formula; space group; functional; remark; highest-frequency Γ mode without LO–TO splitting [cm-1]
MoSiO4; Cmmm; DFT-PBEsol; without LO-TO splitting; 878